Calculated properties

1. CaCoGa4 [Pmma]: DFT (r2SCAN) average Ca Bader charge 1.34 e, average Co Bader charge -0.68 e, average Ga Bader charge -0.17 e
2. RhNi3Zr4 [Pmm2, No. 25]: DFT (r2SCAN) average Zr Bader charge 1.49 e, average Ni Bader charge -1.40 e, average Rh Bader charge -1.74 e
3. Rb2NbI5Br [I4mm]: r2SCAN+rVV10 average Rb Bader charge 0.86 e, average Nb Bader charge 1.72 e, average I Bader charge -0.57 e, average Br Bader charge -0.57 e
4. Ca6Si2Bi [Immm, No. 71]: DFT (r2SCAN) average Ca Bader charge 1.23 e, average Si Bader charge -1.98 e, average Bi Bader charge -2.18 e
5. Rh3Ni2Fe [Cmmm, No. 65]: DFT (r2SCAN) average Fe Bader charge 0.67 e, average Ni Bader charge 0.16 e, average Rh Bader charge -0.33 e
6. Ta4Cu3AgO12 [Im-3, No. 204]: DFT (r2SCAN) average Ag Bader charge 0.70 e, average Cu Bader charge 0.85 e, average Ta Bader charge 2.99 e, average O Bader charge -1.27 e
7. HfAmSrBaO6 [P-1, No. 2]: DFT (r2SCAN) average Ba Bader charge 1.56 e, average Sr Bader charge 1.63 e, average Am Bader charge 2.31 e, average Hf Bader charge 2.68 e, average O Bader charge -1.36 e
8. ZnRhMg2 [Pm, No. 6]: DFT (r2SCAN) average Mg Bader charge 1.54 e, average Rh Bader charge -2.30 e, average Zn Bader charge -0.79 e
9. ReLuCa2O6 [P21/c, No. 14]: DFT (r2SCAN) average Ca Bader charge 1.60 e, average Lu Bader charge 2.17 e, average Re Bader charge 2.56 e, average O Bader charge -1.32 e
10. ordered Mg0.5Zn1.5Zr [P4/mmm, No. 123]: DFT (r2SCAN) average Mg Bader charge 1.53 e, average Zr Bader charge 1.04 e, average Zn Bader charge -1.20 e
11. K2AuI5O15 [Cmc21, No. 36]: DFT (r2SCAN) average K Bader charge 0.90 e, average Au Bader charge 1.27 e, average I Bader charge 2.69 e, average O Bader charge -1.10 e
12. UZnBa2O6 [Fm-3m, No. 225]: DFT (r2SCAN) average Ba Bader charge 1.60 e, average Zn Bader charge 1.39 e, average U Bader charge 2.87 e, average O Bader charge -1.24 e
13. Ir12MnCr3 [P4/mmm, No. 123]: DFT (r2SCAN) average Cr Bader charge 1.14 e, average Mn Bader charge 1.01 e, average Ir Bader charge -0.37 e
14. Zn5Cu2Sr [Immm, No. 71]: DFT (r2SCAN) average Sr Bader charge 1.36 e, average Cu Bader charge -0.53 e, average Zn Bader charge -0.06 e
15. C16H30Al2N2O2 [P-1, No. 2]: r2SCAN+rVV10 average N Bader charge -1.48 e, average H Bader charge 0.02 e, average Al Bader charge 2.44 e, average C Bader charge 0.01 e, average O Bader charge -1.38 e
16. MoZr2 [Fd-3m, No. 227]: DFT (r2SCAN) average Zr Bader charge 0.83 e, average Mo Bader charge -1.67 e